Computed values

compound, symmetry, theory, result
rubidium copper trifluoride, I4/mcm, r²SCAN, E_f -2.38 eV atom⁻¹
BaAlGeH, P3m1, PBE, total magnetic moment per atom 0.00 μB per atom